Computed values

r2SCAN gives ordered W1.5Mo1.5Sn0.5Ge0.5 (space group R3, No. 146) (cell parameters taken from Nb3Mo3SnGe) a phonon resistivity ρ_ph perpendicular to c at T = 300 K of 23.52 uOhm cm, a 300 K lattice-scattering resistivity along c of 23.31 uOhm cm, an electron-phonon interaction constant lambda of 0.529 and a mean free path of electrons at 300 K of 4.935 nm. r2SCAN predicts that CuInGeS4 (space group I-4, No. 82) has a lowest zone-centre optic mode frequency (negative when imaginary) of 84.13 1/cm, an average high-frequency dielectric constant of 6.673 and a directionally averaged long-wavelength refractive index of 2.583.